interstitial C at the coincidence interface of C54 TiSi2(001) with Ta-terminated WC-type TaN(0001) (one solute atom per 1.38 nm², matched at 7:19 surface cells, rotated by 4.2°, TaN strained by -1.2% and -1.8%, with a the shortest axis and c the longest) was studied in r²SCAN (remark: not checked against measurements; an idealized interface, with no sites tried inside the TaN; the host has moments that may be an artifact; the conductor would break within itself first), where its free-surface segregation energy from an interstitial site in bulk TiSi2 (negative if bound) (solute on the TiSi2 fracture surface) equals -2.43 eV.